First-principles data

* amorphous InGaZnO4 of low density (5.53 g/cm³), O atom (of a hydroxyl; neighbours Ga at 2.05 Å (which has 4 O), In at 2.30 Å (6 O), In at 2.39 Å (5 O); H at 0.987 Å; 0.99 Å from the defect) at an O vacancy holding two H (charge +2; as one H on metal and a hydroxyl; the missing O was bonded to 2 In, 1 Ga and 1 Zn; nearest metals Ga at 1.7 Å, Zn at 2.0 Å, In at 2.6 Å, In at 2.9 Å and Ga at 3.1 Å): DFT-r2SCAN (remark: not checked against measurements; a learned potential made the glass; without the cell's charged background, about 0.2 eV higher per unit of positive charge; with the core hole its sign may differ) initial-state O 1s core-level shift (CLS) from the mean O binding energy in the defect-free film 1.18 eV, initial-state O 1s core-level binding energy shift relative to the same atom in the defect-free structure 1.36 eV